{"compound": "Sm-Cu-Al compound SmCu2Al", "space_group": "P63/mmc", "method": "DFT-r2SCAN", "remark": "4f moments left out", "total magnetic moment per atom [Bohr magnetons per atom]": 0.00}